DFT results

r2SCAN+rVV10 run on triclinic C14H20CuN10O8 (P-1, #2) finished: mean Cu Bader volume = 9.7 Å^3, mean C Bader volume = 10.2 Å^3, mean O Bader volume = 16.7 Å^3, mean N Bader volume = 9.8 Å^3, mean H Bader volume = 4.7 Å^3
DFT (r2SCAN) run on hexagonal BeCrCm3S7 (P63, #173) finished: mean Be Bader volume = 2.0 Å^3, mean Cr Bader volume = 9.5 Å^3, mean atomic basin volume of curium from Bader analysis = 19.3 Å^3, mean S Bader volume = 25.7 Å^3
DFT (r2SCAN) run on tetragonal LaYInGa intermetallic (P4mm, #99) finished: mean La Bader volume = 25.5 Å^3, mean Y Bader volume = 17.9 Å^3, mean In Bader volume = 33.7 Å^3, mean Ga Bader volume = 29.6 Å^3
r2SCAN+U run on Co3(P2O7)2 (P-1) finished: mean Co Bader volume = 9.6 Å^3, mean P Bader volume = 2.8 Å^3, mean O Bader volume = 15.2 Å^3